Simulation summary

[r2SCAN+rVV10] BaZnMnSe3 (Cmcm), at 300 K: median speed (heat carriers along the best direction) = 1.4 km/s, median lifetime (heat carriers along the best direction) = 3.3 ps
[r2SCAN+rVV10] U(P₂S₆)₂ (I4₁/a, no. 88): volume = 24.2 Å³ per atom
[r2SCAN+rVV10] LaGaBi2 (P6/mmm): mean phonon frequency (La) = 101 cm-1, mean phonon frequency (Ga) = 128 cm-1, mean phonon frequency (Bi) = 73 cm-1
[DFT-r2SCAN] RbZn₄(BO₃)₃ (P2/c, no. 13): highest polar longitudinal frequency = 1450 cm-1